Calculated properties

With r2SCAN, we obtain for a complex of Si replacing La and Al replacing La in hexagonal lanthanum oxide [P3̄m1] (charge -1) (remark: such values missed their lab check) an O 1s EB(defective) − EB(pristine) in the initial-state picture for an atom 1.5 Å from the defect centre of -0.40 eV, an O 1s binding energy shift from the defect-free crystal in the initial-state approximation, for one atom 2.5 Å from the defect centre (lower value of 2 site types at this distance) of -0.38 eV, an initial-state O 1s core-level shift (CLS, binding-energy scale) from pristine bulk for one atom in the shell 2.5 Å from the defect center, higher in value of the shell's 2 site classes of 0.39 eV, an O 1s EB(defective) − EB(pristine) in the initial-state picture for an atom 2.9 Å from the defect centre of -0.03 eV, an O 1s EB(defective) − EB(pristine) in the initial-state picture for an atom 3.3 Å from the defect centre of 0.09 eV and an O 1s EB(defective) − EB(pristine) in the initial-state picture for an atom 3.4 Å from the defect centre of 0.37 eV.

Calculations on a complex of Sr replacing Hf and C replacing O in monoclinic hafnium oxide [P2₁/c] (charge -2, on the O site with 3 Hf at 2.04 to 2.14 Å) with r2SCAN (remark: such values missed their lab check) yield an O 1s binding energy shift from the defect-free crystal in the initial-state approximation, for one atom 3.1 Å from the defect centre (lower value of 2 site types at this distance) of -0.74 eV, an initial-state O 1s core-level shift (CLS, binding-energy scale) from pristine bulk for one atom in the shell 3.1 Å from the defect center, higher in value of the shell's 2 site classes of -0.64 eV, an O 1s EB(defective) − EB(pristine) in the initial-state picture for an atom 3.5 Å from the defect centre of -0.55 eV, an O 1s binding energy shift from the defect-free crystal in the initial-state approximation, for one atom 3.9 Å from the defect centre (lower value of 2 site types at this distance) of -0.85 eV and an initial-state O 1s core-level shift (CLS, binding-energy scale) from pristine bulk for one atom in the shell 3.9 Å from the defect center, higher in value of the shell's 2 site classes of -0.79 eV.

With r2SCAN, we obtain for Al on Zr's site next to Ta on Hf's site in HfZrO4 [Pc] (polar orthorhombic phase, Hf and Zr in alternate (001) planes, charge 0) (remark: such values missed their lab check) an O 1s EB(defective) − EB(pristine) in the initial-state picture for an atom 1.3 Å from the defect centre of -0.09 eV, an O 1s EB(defective) − EB(pristine) in the initial-state picture for an atom 1.7 Å from the defect centre of -0.30 eV, an O 1s EB(defective) − EB(pristine) in the initial-state picture for an atom 2.3 Å from the defect centre of 0.29 eV, an O 1s EB(defective) − EB(pristine) in the initial-state picture for an atom 2.5 Å from the defect centre of -0.29 eV, an O 1s binding energy shift from the defect-free crystal in the initial-state approximation, for one atom 2.6 Å from the defect centre (lower value of 2 site types at this distance) of -0.41 eV and an initial-state O 1s core-level shift (CLS, binding-energy scale) from pristine bulk for one atom in the shell 2.6 Å from the defect center, higher in value of the shell's 2 site classes of 0.50 eV.

Calculations on a complex of F replacing O and B replacing Si in tetragonal hafnium silicate [I4₁/amd] (charge 0) with r2SCAN (remark: such values missed their lab check) yield an O 1s EB(defective) − EB(pristine) in the initial-state picture for an atom 1.6 Å from the defect centre of -0.10 eV, an initial-state O 1s core-level binding-energy shift relative to the perfect crystal, averaged over 2 atoms 1.9 Å from the defect center of -0.11 eV, an initial-state O 1s core-level binding-energy shift relative to the perfect crystal, averaged over 2 atoms 3.0 Å from the defect center of 0.01 eV, an initial-state O 1s core-level binding-energy shift relative to the perfect crystal, averaged over 2 atoms 3.2 Å from the defect center of -0.01 eV, an O 1s EB(defective) − EB(pristine) in the initial-state picture for an atom 3.4 Å from the defect centre of -0.02 eV and an initial-state ΔEB(O 1s) w.r.t. perfect crystal (avg. of 2 atoms at r = 3.8 Å from defect center, lower-valued of 2 site types at this r) of 0.01 eV.

With r2SCAN, we obtain for a complex of Hf replacing Zr and Ga replacing Zr in monoclinic zirconia (charge -1) (remark: such values missed their lab check) an O 1s binding energy shift from the defect-free crystal in the initial-state approximation, for one atom 1.3 Å from the defect centre (lower value of 2 site types at this distance) of -0.37 eV, an initial-state O 1s core-level shift (CLS, binding-energy scale) from pristine bulk for one atom in the shell 1.3 Å from the defect center, higher in value of the shell's 2 site classes of -0.27 eV, an O 1s EB(defective) − EB(pristine) in the initial-state picture for an atom 2.4 Å from the defect centre of -0.22 eV, an O 1s EB(defective) − EB(pristine) in the initial-state picture for an atom 2.5 Å from the defect centre of -0.24 eV, an O 1s EB(defective) − EB(pristine) in the initial-state picture for an atom 2.6 Å from the defect centre of -0.13 eV and an O 1s EB(defective) − EB(pristine) in the initial-state picture for an atom 2.7 Å from the defect centre of -0.31 eV.

With r2SCAN, we obtain for a complex of a vacant Ge site and F replacing O in alpha-quartz germanium dioxide (charge -1) (remark: such values missed their lab check) an O 1s EB(defective) − EB(pristine) in the initial-state picture for an atom 4.6 Å from the defect centre of -1.42 eV, an O 1s EB(defective) − EB(pristine) in the initial-state picture for an atom 4.7 Å from the defect centre of -1.01 eV, an O 1s EB(defective) − EB(pristine) in the initial-state picture for an atom 4.8 Å from the defect centre of -0.33 eV and an O 1s EB(defective) − EB(pristine) in the initial-state picture for an atom 6.1 Å from the defect centre of -1.25 eV.